First-principles data

LaAuAl$_{3}$ (I4mm), pressurized to 1.5 GPa
functional: PBEsol
volumetric change: -1.548 %

Lu$_{2}$NbVO$_{8}$ (I$\bar{4}$)
functional: PBE
calculated direct band gap: 2.747 eV

WSe$_{2}$, 2D sheet, +1% in-plane biaxial strain
functional: PBEsol
energy difference ΔE with respect to the unstrained lattice: 2.834 meV atom⁻¹
average in-plane stress σ$_{2D}$ (+ tensile, − compressive): 1.474 N/m

Ga3AlP3As (Cm)
functional: HSE06@PBE
calculated direct band gap: 2.345 eV